Computed values

Co (Fm-3m), started as fcc; PET-OMat-S (machine-learned potential); energy relative to the body-centred cubic (bcc) structure: -84.61 meV/atom
Na2Se3 (Cmc2_1, no. 36); PBE+D3(BJ); computed E_gap: 0.41 eV
CaPd2Si2 (I4/mmm); SevenNet-0 (machine-learned potential); ΔHf: -0.81 eV/atom
ordered Sn0.25Si1.25Ge0.5C (R3, no. 146); MACE-MPA-0 (machine-learned potential); lowest optical phonon frequency at Γ (imaginary shown as negative): 95.20 cm^-1
AgAsS2 (R-3m, no. 166); PBE+D3(BJ) (remark: without LO-TO splitting); top zone-centre optical mode: 269 cm^-1
NiAl2 (P-3m1, no. 164); PBE; density of states N(E) averaged over approximately EF ± 0.2 eV: 0.419 states/eV per atom; avg. Fermi velocity vF: 5.755 10⁵ m/s
ordered Sr0.5Ca0.5Hf0.5Ti0.5O3 (F-43m, no. 216); PBE; a: 8.051 angstrom; ρ: 5.728 g/cm3; average distance from each atom to its closest neighbor: 2.148 angstrom
ordered HfSn0.5Ge0.5O4 (P2/m, no. 10); PBEsol (remark: without LO-TO splitting); top zone-centre optical mode: 783 cm^-1